compound	symmetry	case	functional	remark	DOS within ~0.2 eV of EF [states/eV per atom]
Heusler AlRu2Ti	-	(110) slab, 6.4 Å thick	optB88-vdW	-	0.655
hafnium tungsten titanium carbide Hf2WTiC4	C2/m	-	DFT-PBE	-	0.310
hafnium tantalum carbide HfTaC2	R-3m	(11-20) slab, 9.5 Å thick	DFT (LDA)	doubtful	0.365
In2PAs	-	(11-20) thin film, ~10 Å slab cut parallel to the {110} planes of the cubic parent structure	r2SCAN+D3(BJ)	-	0.500